First-principles data

r2SCAN + Landauer transport gives interstitial oxygen at an asymmetric 64° grain boundary in hexagonal close-packed ruthenium, boundary planes (8 -9 1 12)/(3 2 -5 -18) (site at rank 3 of 159 in descending stability according to a machine-learned interatomic potential, solute atoms per area 0.8 nm⁻²) (remark: this method missed its lab check on pure metals' clean boundaries) a specific resistance added to the clean boundary's of 0.011 fΩ m², a specific resistance of 0.703 fΩ m², a mean electron reflection probability (incident from the (8 -9 1 12) grain) of 53.9 %, a mean electron reflection probability (incident from the (3 2 -5 -18) grain) of 55.8 % and a Landauer conductance per area of 0.7800 ×10¹⁵ S/m². r2SCAN + Landauer transport gives Ti at the Σ5 (210)[001] symmetric tilt grain boundary in fcc Rh (substituting for Rh, 6.19 solute atoms per nm²) (remark: this method missed its lab check on pure metals' clean boundaries; may not be converged) a specific resistance added to the clean boundary's of 0.509 fΩ m², a specific resistance of 0.818 fΩ m², a mean electron reflection probability of 65.8 % and a Landauer conductance per area of 0.8052 ×10¹⁵ S/m². LAK + Landauer transport gives fcc Cu bicrystal with an asymmetric 52.2° Σ75 boundary (3 -4 0)∥(2 -11 10) and interstitial F at the boundary (site at rank 9 of 62 in descending stability according to a machine-learned interatomic potential, solute atoms per area 1.04 nm⁻²) (remark: the same calculation in r2SCAN missed its lab check on pure metals' clean boundaries) a specific resistance added to the clean boundary's of 0.093 fΩ m², a specific resistance of 0.295 fΩ m², a mean electron reflection probability of 25.6 % and a Landauer conductance per area of 0.8680 ×10¹⁵ S/m². PBEsol + Landauer transport gives interstitial C at a high-Σ asymmetric grain boundary in bcc Mo (Σ75, (3 -4 0)/(2 -11 10), 52.2°) (site at rank 57 of 140 in descending stability according to a machine-learned interatomic potential, solute atoms per area 0.67 nm⁻²) (remark: the same calculation in r2SCAN missed its lab check on pure metals' clean boundaries) a specific resistance added to the clean boundary's of 0.023 fΩ m², a specific resistance of 0.930 fΩ m², a mean electron reflection probability (incident from the (3 -4 0) grain) of 53.4 %, a mean electron reflection probability (incident from the (2 -11 10) grain) of 52.7 % and a Landauer conductance per area of 0.5708 ×10¹⁵ S/m². PBEsol + Landauer transport predicts that Co substituting for Ru at the Σ3 (111)[1-10] symmetric tilt grain boundary in CsCl-type RuAl (1.62 solute atoms per nm²) (remark: the same calculation in r2SCAN missed its lab check on pure metals' clean boundaries; the functionals differ widely on the added resistance; what a magnetic solute adds depends strongly on the functional; the functionals differ on the solute's moment; may not be converged; its magnetic state is unsure) has a specific resistance added to the clean boundary's of -0.17 fΩ m², a specific resistance of 1.33 fΩ m², a mean electron reflection probability of 64.7 % and a Landauer conductance per area of 0.4880 ×10¹⁵ S/m². PBEsol + Landauer transport predicts that substitutional Mo on Ni sites at the Σ3 (112)[1-10] STGB in CsCl-structured NiAl (4.98 at/nm² of solute) (remark: the same calculation in r2SCAN missed its lab check on pure metals' clean boundaries; may not be converged) has a specific resistance added to the clean boundary's of 0.807 fΩ m², a specific resistance of 1.09 fΩ m², a mean electron reflection probability of 53.3 % and a Landauer conductance per area of 0.4904 ×10¹⁵ S/m². PBEsol + spin-orbit coupling + Landauer transport gives Ag at the Σ5 (210)[001] symmetric tilt grain boundary in fcc Ir (dopant on Ir site, 3.03 dopant atoms/nm²) (remark: the same calculation in r2SCAN missed its lab check on pure metals' clean boundaries; may not be converged) a specific resistance added to the clean boundary's of 0.142 fΩ m², a specific resistance of 0.638 fΩ m², a mean electron reflection probability of 55.5 % and a Landauer conductance per area of 0.8699 ×10¹⁵ S/m².